DFT results

compound	space group	case	functional	result
hexagonal Lu4P2O3	P-6m2	lattice fixed to that of La4P2O3	GGA-PBEsol	mean nearest-neighbour distance 2.498 angstrom; mean radius of the first coordination shell around the lutetium site 2.485 angstrom
ZrTi3Si4	Pm	+1.5% biaxial strain in the (001) plane, other dimensions held	GGA-PBEsol	mean nearest-neighbour distance 2.526 angstrom; minimum first-shell distance around Si 2.428 angstrom; longest Si bond length in the first coordination shell 2.865 angstrom